{"compound": "hydrogen interstitial (H_i) in amorphous In-Ga oxide with In:Ga = 3:1", "method": "HISS", "remark": "a learned potential made the glass; not checked against measurements; some of its traps are shallow in r2SCAN, and may ionise in a larger cell", "σ[ε(+1/-1)] over samples, each charge at its lowest-energy site [eV]": 0.13}
{"compound": "electron-attachment-induced cleavage of vapor-phase OsS2 into neutral OsS and the atomic sulfur anion", "method": "B2GP-PLYP-D3(BJ)//ωB97X-D3(BJ)", "remark": "not checked against measurements", "thermodynamic energy threshold E_thr at 0 K [eV]": 3.17}
{"compound": "CH4 adsorbed on the clean MgO(100) surface", "system": "coverage 0.71 per nm², intact", "method": "r2SCAN+rVV10", "E_slab+ads − E_slab − E_ads,free [eV]": -0.18}
{"compound": "Be-doped polar orthorhombic ZrO2 (Pca2₁) with Be on 6.25% of cation sites and charge-compensating vacancies on 3.12% of O sites", "system": "stress-free, one quasi-random Zr30Be2O62 cell, uniform polarization reversal with oxygen crossing the cation planes, through Pbcm", "method": "r²SCAN", "remark": "not checked against measurements", "ferroelectric switching barrier [meV per formula unit]": 144.7, "end-point energy difference of the switching path (final minus initial) at fixed dopant arrangement [meV per formula unit]": 15.3, "Ps along c (ΔP/2) [μC/cm2]": 69.1}
{"compound": "cristobalite-like GeSe2", "space_group": "I-42d, no. 122", "system": "In at the Ge position", "method": "r2SCAN+rVV10", "Bader charge of the In atom in charge state -1 [e]": 1.11}
{"compound": "amorphous 5:1:3 indium-gallium-zinc oxide", "system": "In atom (neighbours O at 2.11, 2.11, 2.12, 2.14 and 2.15 Å; nearest metal Ga at 3.05 Å; 4.4 Å from the defect) at an O vacancy (charge +1; the missing O was bonded to 3 In and 1 Zn; nearest metals Zn at 1.8 Å, In at 2.1 Å, In at 2.2 Å, In at 2.8 Å and Zn at 3.0 Å)", "method": "LAK on r2SCAN geometries", "remark": "not checked against measurements; a learned potential made the glass; it may ionize in a larger cell; the isotropic part lacks core polarization; this form is never the stable one in HSE06", "isotropic hyperfine interaction with the indium-115 nucleus [MHz]": 196, "principal ¹¹⁵In hyperfine coupling constant of least magnitude [MHz]": 192, "intermediate-magnitude principal value of the ¹¹⁵In hyperfine tensor [MHz]": 192, "strongest principal hyperfine coupling to the indium-115 nucleus [MHz]": 205}
{"compound": "gaseous Ir(MeCp)(CO)2", "system": "name: dicarbonyl(methylcyclopentadienyl)iridium", "method": "ωB97M-V//ωB97X-D3(BJ)", "remark": "not checked against measurements", "vertical ionization energy [eV]": 7.54, "AIE [eV]": 7.17, "adiabatic electron affinity EA_ad [eV]": 0.07, "VDE (anion) [eV]": 1.17}
{"compound": "Σ3 [1-10](111) symmetric tilt grain boundary in NiAl of CsCl type, doped with C on an interstitial site", "system": "one solute atom per 0.57 nm²", "method": "RPBE", "remark": "not checked against measurements", "energy of the solute at its most stable segregation site minus that at an interstitial site in bulk NiAl [eV]": -1.14}